{"formula": "CdZn3O4", "sg": "Pmn21", "xc": "r2SCAN+SOC", "remark": "The undoped crystal's own electrons and holes change the coefficient by 10 μV/K or more up to 10¹⁹ per cm³ at 900 K, and the second set's often at heavier doping and lower temperature too. Those values, of which some even have their sign reversed, hang on the gap, and on giving electrons and holes the same relaxation time. r2SCAN usually makes a gap too narrow. HSE06 gives these bands a gap of 1.98 eV", "intrinsic carrier concentration ni at T = 600 K [per cm³]": 2.1e+16, "intrinsic carrier concentration ni at T = 900 K [per cm³]": 5.3e+17}
{"formula": "tetragonal PbSe2", "sg": "I4/mcm", "xc": "r2SCAN+SOC", "remark": "The undoped crystal's own electrons and holes change the coefficient by 10 μV/K or more up to 10²⁰ per cm³ at 300 K, up to 10²⁰ at 600 K and up to 10²⁰ at 900 K, and the second set's often at heavier doping and lower temperature too. Those values, of which some even have their sign reversed, hang on the overlap, and on giving electrons and holes the same relaxation time. r2SCAN can close a real gap. HSE06 gives these bands no gap", "intrinsic carrier concentration ni at T = 300 K [per cm³]": 2.5e+19, "intrinsic carrier concentration ni at T = 600 K [per cm³]": 4.3e+19, "intrinsic carrier concentration ni at T = 900 K [per cm³]": 7.1e+19}